## orthorhombic Y₃AlO₆ in #36
diffusion Monte Carlo on cohesion (with LDA's fixed nodes) results
cohesive energy by diffusion Monte Carlo: 7.12 eV per atom

## Rb2PbS2 in P21/c
r²SCANh results
net moment: 0.0 μB/atom

## B2 TiOs (110)
RPBE results
remark: on (110), nearest to Ti
transition-state energy for splitting O2 in RPBE: -0.02 eV

## trigonal PdAu₂ in #164
r2SCAN results
shear modulus: 35 GPa
Young's modulus: 97 GPa

## hexagonal TiMoN₂ in #194
HSE06 results
theoretical band gap: 0.0 eV

## scheelite-type calcium molybdenum oxide (112) in #88
r2SCAN results
surface energy: 0.6 J/m2

## monoclinic CaNiGe₂O₆ in #15
the RPA on the spins' coupling (on r²SCAN+U's orbitals) results
remark: too small to rank the orders
lead of parallel spins by the RPA: -2 meV per magnetic atom

## hexagonal BaNi₂Cu₃ in #191
r2SCAN results
bulk modulus: 97 GPa